formula, system, functional, Y-Br distance (center to ligand) [Å], Y-N distance [Å], Br-Y-Br angle [degrees], Br-Y-N angle [degrees]
gaseous YBr2(NH2), name: amidodibromoyttrium, ωB97X-D3(BJ), 2.605, 2.101, 128, 116